First-principles data

[rev-vdW-DF2] rhombohedral C2 Mo1 Ti1 W1 [R3m]: density of states within about 0.4 eV of the Fermi level = 0.590 states/eV per atom
[DFT-PBE] MnAu2 [I4/mmm], neutral Au-on-Mn antisite, 27-atom cell: mean outward shift of the defect site's first shell of neighbours = 0.041 Å, largest shift of a host atom = 0.052 Å